DFT results

crystal & case & theory & remark & surface binding energy of the solute relative to a substitutional site in bulk Ag, negative for binding, for the site inherited from the cleaved boundary [eV] \\
\hline
Ni at the Σ5 symmetric tilt grain boundary on the (310) plane with [001] tilt axis in fcc Ag & 1 solute atom per 1.07 nm² & r2SCAN meta-GGA & not checked against measurements & 0.35 \\